Q: What does DFT-r2SCAN give for Ti3Pt3Zn2 in Immm?
A: The shortest Pt–Zn distance is 2.66 Å, the shortest Ti–Pt distance is 2.72 Å and the nearest-neighbour spacing d(Ti–Ti) is 2.73 Å.

Task: estimate the DFT-r2SCAN result for rhombohedral CaCs2P2O6 in R-3m.
Answer: shortest P–O distance 1.54 Å, shortest Ca–O distance 2.40 Å and shortest Cs–O distance 3.08 Å

Q: What does r2SCAN+rVV10 give for trigonal Pu2RbBr6 in P-31m?
A: The shortest Pu–Br distance is 2.94 Å and the shortest Rb–Br distance is 3.38 Å.

Q: What does DFT-r2SCAN give for rhombohedral Ru3CoCe2 in R-3m?
A: The shortest Co–Ru distance is 2.51 Å and the shortest Ce–Ru distance is 2.83 Å.

Task: estimate the DFT-r2SCAN result for tetragonal InRh8 in I4/mmm.
Answer: nearest-neighbour spacing d(Rh–Rh) 2.63 Å and shortest Rh–In distance 2.77 Å

Task: estimate the DFT-r2SCAN result for Ta4Mo3 in C2/m.
Answer: nearest-neighbour spacing d(Mo–Mo) 2.73 Å and shortest Ta–Mo distance 2.75 Å

Task: estimate the DFT-r2SCAN result for Mg2Pt3In in P-3m1.
Answer: shortest Mg–Pt distance 2.71 Å and shortest Pt–In distance 2.77 Å

Q: What does r2SCAN+U give for triclinic WU3K2O12 in P-1?
A: The shortest W–O distance is 1.91 Å, the shortest U–O distance is 2.02 Å and the shortest K–O distance is 2.83 Å.

Task: estimate the DFT-r2SCAN result for tetragonal Pd8Y2As in P4/mmm.
Answer: shortest Pd–As distance 2.51 Å, shortest Y–Pd distance 2.87 Å and nearest-neighbour spacing d(Pd–Pd) 2.89 Å

Task: estimate the DFT-r2SCAN result for orthorhombic InRhRuSc in Pmmm.
Answer: shortest Rh–In distance 2.76 Å and shortest Sc–Ru distance 2.76 Å

Q: What does DFT-r2SCAN give for tetragonal CaGe2As2 in P42mc?
A: The shortest Ge–As distance is 2.41 Å and the shortest Ca–As distance is 3.15 Å.

Q: What does r2SCAN+rVV10 give for rhombohedral CaTl3Li3I8 in R-3m?
A: The shortest Li–I distance is 3.02 Å, the shortest Ca–I distance is 3.13 Å and the shortest Tl–I distance is 3.45 Å.

Task: estimate the r2SCAN+rVV10 result for triclinic C12H14Cl4N2Pt in P-1.
Answer: shortest N–H distance 1.03 Å, shortest H–C distance 1.08 Å, nearest-neighbour spacing d(C–C) 1.37 Å, shortest H–Cl distance 2.24 Å and shortest Pt–Cl distance 2.31 Å

Q: What does DFT-r2SCAN give for tetragonal Sn3Mg in I4/mmm?
A: The shortest Mg–Sn distance is 3.22 Å and the nearest-neighbour spacing d(Sn–Sn) is 3.22 Å.

Q: What does DFT-r2SCAN give for orthorhombic SnZn3Ti12 in Pmmm?
A: The nearest-neighbour spacing d(Ti–Ti) is 2.47 Å, the shortest Ti–Zn distance is 2.80 Å and the shortest Ti–Sn distance is 2.87 Å.

Q: What does r2SCAN+rVV10 give for tetragonal La2AsP in P4/mmm?
A: The shortest La–As distance is 3.06 Å and the shortest La–P distance is 3.06 Å.

Q: What does r2SCAN+rVV10 give for triclinic C19H11F3FeO4 in P-1?
A: The shortest H–C distance is 1.08 Å, the shortest C–O distance is 1.14 Å, the shortest C–F distance is 1.34 Å, the nearest-neighbour spacing d(C–C) is 1.39 Å and the shortest Fe–C distance is 1.75 Å.

Q: What does DFT-r2SCAN give for monoclinic Pd6MnMg3 in P21/m?
A: The shortest Mn–Pd distance is 2.59 Å, the shortest Mg–Pd distance is 2.61 Å and the nearest-neighbour spacing d(Pd–Pd) is 2.73 Å.

Q: What does DFT-r2SCAN give for orthorhombic Ga4IrZr in Cmcm?
A: The shortest Ir–Ga distance is 2.44 Å, the nearest-neighbour spacing d(Ga–Ga) is 2.66 Å and the shortest Zr–Ga distance is 2.73 Å.

Q: What does r2SCAN+rVV10 give for monoclinic AgTlKBr6 in C2?
A: The shortest Ag–Br distance is 2.61 Å, the shortest Tl–Br distance is 2.65 Å and the shortest K–Br distance is 3.22 Å.

Q: What does DFT-r2SCAN give for monoclinic Mg2Li3SbS6 in C2/m?
A: The shortest Sb–S distance is 2.50 Å, the shortest Li–S distance is 2.54 Å and the shortest Mg–S distance is 2.60 Å.

Q: What does DFT-r2SCAN give for tetragonal PdLaAsO in P4/nmm?
A: The shortest La–O distance is 2.41 Å and the shortest Pd–As distance is 2.49 Å.

Task: estimate the DFT-r2SCAN result for hexagonal Sn2In3RhY3 in P-62m.
Answer: shortest Rh–In distance 2.82 Å, shortest In–Sn distance 2.95 Å and shortest Y–Rh distance 2.95 Å

Q: What does DFT-r2SCAN give for tetragonal CuPd2La3 in P4/mmm?
A: The shortest La–Cu distance is 3.16 Å and the shortest La–Pd distance is 3.18 Å.

Task: estimate the DFT-r2SCAN result for orthorhombic Rh2FeCa2 in Immm.
Answer: shortest Fe–Rh distance 2.48 Å and shortest Ca–Rh distance 3.01 Å

Task: estimate the DFT-r2SCAN result for trigonal Mo2PuKO8 in P-3m1.
Answer: shortest Mo–O distance 1.72 Å, shortest Pu–O distance 2.32 Å and shortest K–O distance 2.85 Å

Q: What does DFT-r2SCAN give for LiBi in P4/mmm?
A: The shortest Li–Bi distance is 3.19 Å.

Task: estimate the DFT-r2SCAN result for hexagonal BeLa3SbS7 in P63.
Answer: shortest Be–S distance 2.14 Å, shortest Sb–S distance 2.51 Å and shortest La–S distance 2.80 Å

Task: estimate the DFT-r2SCAN result for trigonal RbTl3Se2O8 in P-3m1.
Answer: shortest Se–O distance 1.64 Å, shortest Tl–O distance 2.45 Å and shortest Rb–O distance 2.80 Å

Task: estimate the DFT-r2SCAN result for orthorhombic Zn11Au4Ag9 in Cmmm.
Answer: nearest-neighbour spacing d(Zn–Zn) 2.58 Å, shortest Au–Zn distance 2.64 Å, shortest Ag–Zn distance 2.71 Å and shortest Ag–Au distance 2.78 Å

Task: estimate the DFT-r2SCAN result for hexagonal Zn3Ag2Sc3 in P-62m.
Answer: nearest-neighbour spacing d(Zn–Zn) 2.69 Å, shortest Ag–Zn distance 2.75 Å and shortest Sc–Ag distance 2.82 Å

Task: estimate the r2SCAN+rVV10 result for cubic NbCs3Po4 in I-43m.
Answer: shortest Nb–Po distance 2.71 Å and shortest Cs–Po distance 3.76 Å